| Crystal | Space group | Functional | Result |
|---|---|---|---|
| orthorhombic LaAgZn2Al | Imm2, No. 44 | r2SCAN | formation energy from the elements -0.36 eV per atom |
| rhombohedral CaSc2Ni9 | R-3m, No. 166 | r2SCAN | elastic constant C11 242 GPa; elastic constant C12 111 GPa; elastic constant C13 94.5 GPa; elastic constant C33 277 GPa; elastic constant C44 63.1 GPa; elastic constant C14 14.4 GPa |
| monoclinic CsKAuSb | P21/m, No. 11 | r2SCAN+rVV10 shifted to the HSE06 gap | real part of the refractive index at 589 nm with the electric field 17° off the a axis 2.71; 589 nm refractive index for polarization 38° off the c-axis 3.63; real part of the refractive index for E ∥ b at 589 nm 3.77 |
| orthorhombic Y2CuSi3 | Imm2, No. 44 | r2SCAN | bare plasma frequency ωpl 3.84 eV; vF,rms 5.74 ×10⁵ m/s; figure of merit ρ0λ 20.5 ×10⁻¹⁶ Ω m²; min. plasma freq. 3.21 eV; maximum plasma frequency 4.29 eV; ρλ along the most favorable axis 15.5 ×10⁻¹⁶ Ω m² |
| monoclinic NbWMo | C2/m, No. 12 | r2SCAN | minimum W–Mo interatomic distance 2.74 Å; minimum Nb–W interatomic distance 2.77 Å |
| monoclinic Ba2Cu3ZnF14 | C2/c, No. 15 | r2SCAN | average QTAIM charge of Ba 1.76 e; average QTAIM charge of Cu 1.65 e; average QTAIM charge of Zn 1.55 e; average QTAIM charge of F -0.72 e |
| tetragonal Sr4LaTe5 | I4/mmm, No. 139 | r2SCAN+rVV10 | minimum La–Te interatomic distance 3.27 Å; minimum Sr–Te interatomic distance 3.30 Å |
| tetragonal TlGd(PO4)2 | I-4m2, No. 119 | r2SCAN | average QTAIM charge of Tl 1.88 e; average QTAIM charge of Gd 2.28 e; average QTAIM charge of P 3.87 e; average QTAIM charge of O -1.49 e |
| monoclinic K3Ac2ScS6 | C2/m, No. 12 | r2SCAN+rVV10 | E above hull 43 meV per atom; cohesive energy (E_coh) 4.86 eV per atom; density 3.99 g/cc; formation enthalpy with spin-orbit coupling -2.103 eV per atom |
| SbAsO4 | C2/c | r2SCAN | minimum As–O interatomic distance 1.83 Å; minimum Sb–O interatomic distance 1.95 Å |
| tetragonal TiNi15Sn4 | P4/mmm, No. 123 | r2SCAN | main component Vzz of the EFG tensor at Ti 1.05 ×10²¹ V/m²; Ti quadrupolar asymmetry parameter ηQ 0.00; Ti NQCC (absolute value) 6.28 MHz; highest nuclear quadrupole resonance frequency of titanium 1.35 MHz |
| Cr2RhWO8 | Cmmm | r2SCAN+U | largest spin magnetic moment in an atom-centered sphere 2.27 μ_B |